Computed values

When V_O near the a-Al₂O₃/a-InGa₃Zn₂O₈ interface (2.4 Å from interface 1 in a-InGa₃Zn₂O₈, coordinated by 2 Ga and 2 Zn) is calculated with TASK (remark: one site in one model; a metastable level in HSE06; the glass itself may hold the carrier; includes a wider rearrangement of the stack; not converged with the cell's size; a lower structure may be missing; the same calculation in HSE06 missed its lab check), the trap energy E_T − E_V for the +2/+1 transition, with respect to the a-InGa₃Zn₂O₈ valence band is 2.27 eV.